DFT results

r²SCAN+rVV10 run on C11H16N2O5S (P-1) finished: electron effective mass = 5.30 electron masses
r²SCAN + SOC run on Na2PbHgCl6 (R3) finished: r2SCAN gap with the coupling = 2.65 eV
r2SCAN run on V3ZnN (Cmcm) finished: resistivity times mean free path along worst axis = 60.0 ×10⁻¹⁶ Ω m²
r2SCAN run on EuGeRu (P4/nmm) finished: states at the Fermi level per eV per atom of its element (Eu 5d) = 0.36, states at the Fermi level per eV per atom of its element (Eu 4f) = 0.68, states at the Fermi level per eV per atom of its element (Ru 4d) = 0.47, states at the Fermi level per eV per atom of its element (Ge 4s) = 0.014, states at the Fermi level per eV per atom of its element (Ge 4p) = 0.22